First-principles data

r2SCAN gives a (110)-oriented Sr$_{4}$YIn$_{5}$ surface [P4/mmm] (terminated by Sr$_{4}$YIn$_{5}$ over Sr$_{4}$YIn$_{5}$) a surface energy of 0.7 J/m2.

r2SCAN predicts that a (111)-oriented YPd$_{2}$In surface [Fm$\bar{3}$m] (terminated by a half-occupied layer of In over Pd) has a surface energy of 1.3 J/m2.

r2SCAN predicts that a (001)-oriented TbIrGe$_{2}$ surface [Immm] (terminated by a half-occupied layer of Tb over 2 Ge) has a surface energy of 1.3 J/m2.

r2SCAN gives a (010)-oriented Ni$_{3}$Sn$_{4}$ surface [C2/m] (terminated by Ni$_{3}$Sn$_{4}$ over Ni$_{3}$Sn$_{4}$) a surface energy of 1.1 J/m2.

r2SCAN gives the (100) surface of ErAl2 [Fd-3m] (ending in half a plane of Er over 2 Al) a surface energy of 1.5 J/m2.

r2SCAN+rVV10 predicts that a (010)-oriented SeS surface [Fddd] (terminated by S over 2 Se) has a surface energy of 0.1 J/m2.

r2SCAN+rVV10 gives a (010)-oriented Sr$_{5}$In$_{2}$P$_{6}$ surface [Pbam] (terminated by P over Sr, In and P) a surface energy of 1.1 J/m2.

r2SCAN gives a (11$\bar{2}$0)-oriented Mo$_{6}$SbS$_{8}$ surface [R$\bar{3}$] (terminated by a half-occupied layer of S over a half-occupied layer of S and Mo) a surface energy of 0.5 J/m2.

r2SCAN predicts that a (001)-oriented La$_{3}$BCCl$_{3}$ surface [P2$_{1}$/m] (terminated by LaCl over Cl) has a surface energy of 0.5 J/m2.

r2SCAN predicts that the (001) surface plane of ivsite (Na$_{3}$(HSO$_{4}$)(SO$_{4}$)) (terminated by O over Na (out of NaO), O (out of NaO) and SO) has a surface energy of 0.4 J/m2.

r2SCAN gives a (010)-oriented Y$_{2}$MgZn$_{4}$ surface [C2/m] (terminated by Y$_{2}$MgZn$_{4}$ over Y$_{2}$MgZn$_{4}$) a surface energy of 1.3 J/m2.

r2SCAN predicts that a (11$\bar{2}$0)-oriented Y$_{3}$Pd$_{4}$ surface [R$\bar{3}$] (terminated by a half-occupied layer of Pd over Y) has a surface energy of 1.3 J/m2.

r2SCAN predicts that the (100) surface of Mn3Pd7 [C2/m] (ending in Pd over Mn) has a surface energy of 1.7 J/m2.

r2SCAN predicts that a (0001)-oriented LaZnSn surface [P6$_{3}$/mmc] (terminated by a half-occupied layer of La over Sn) has a surface energy of 1.2 J/m2.

r2SCAN predicts that a (111)-oriented cubic NbC surface (terminated by a half-occupied layer of Nb over C) has a surface energy of 3.5 J/m2. Experiment gives NbC (Fm-3m) a mean surface energy of 2.35 J/m².

r2SCAN gives a (100)-oriented LuTiSi surface [P4/nmm] (terminated by LuTiSi over LuTiSi) a surface energy of 1.8 J/m2.

r2SCAN+U predicts that the (010) surface of Fe(SeO3)F [P21/c] (ending in F (out of O2F) over half a plane of Fe, Se, O, O2F, 2 O (out of O2F) and O) has a surface energy of 0.7 J/m2.

r2SCAN predicts that the (20-1) surface of VMo2S4 [C2/m] (ending in S over S and Mo) has a surface energy of 0.5 J/m2.

r2SCAN gives a (001)-oriented BaPt(PO$_{4}$)$_{2}$ surface [C2/m] (terminated by a half-occupied layer of Ba over O) a surface energy of 0.9 J/m2.

r2SCAN+U gives a (010)-oriented BaFeF$_{4}$ surface [Cmc2$_{1}$] (terminated by F over F and Ba) a surface energy of 0.4 J/m2.

r2SCAN gives a (001)-oriented ZrFeSi surface [Pnma] (terminated by Zr over Si) a surface energy of 2.5 J/m2.

r2SCAN predicts that a (30$\bar{2}$)-oriented La$_{4}$IrO$_{7}$ surface [C2/m] (terminated by 2 O (out of La$_{2}$IrO$_{7}$) over La, La$_{2}$IrO$_{5}$ (out of La$_{2}$IrO$_{7}$) and La) has a surface energy of 1.1 J/m2.

r2SCAN predicts that a (110)-oriented TbMgCo$_{4}$ surface [F$\bar{4}$3m] (terminated by a half-occupied layer of Co over TbMgCo$_{2}$) has a surface energy of 1.7 J/m2.

r2SCAN gives a (100)-oriented YWC$_{2}$ surface [Pnma] (terminated by C over C and YW) a surface energy of 2.4 J/m2.

r2SCAN gives a (10$\bar{1}$1)-oriented Co$_{2}$Ni$_{7}$ surface [P$\bar{3}$1m] (terminated by CoNi$_{2}$ over 3 Ni) a surface energy of 2.6 J/m2.

r2SCAN predicts that the (100) surface of Ta3Ge [P42/n] (ending in Ta over Ge and Ta) has a surface energy of 2.6 J/m2.

r2SCAN predicts that the (10-10) surface of LaAuSn [P63mc] (ending in AuSn over 2 La) has a surface energy of 1.2 J/m2.

r2SCAN gives a (101)-oriented BaMn$_{2}$As$_{2}$ surface [I4/mmm] (terminated by As over Mn) a surface energy of 0.9 J/m2.

r2SCAN predicts that the (0001) surface of In6IrO12 [R-3] (ending in 3 O over 3 O and 3 In) has a surface energy of 0.8 J/m2.

r2SCAN+rVV10 gives a (10$\bar{1}$2)-oriented SrMg$_{2}$Sb$_{2}$ surface [P$\bar{3}$m1] (terminated by Sb over Mg) a surface energy of 0.7 J/m2.

r2SCAN+U predicts that a (10$\bar{1}$4)-oriented MnGe(BO$_{3}$)$_{2}$ surface [R$\bar{3}$] (terminated by O over O and B) has a surface energy of 0.9 J/m2.

r2SCAN+U predicts that a (10$\bar{1}$)-oriented Ca$_{2}$NiWO$_{6}$ surface [P2$_{1}$/c] (terminated by O over O) has a surface energy of 1.3 J/m2.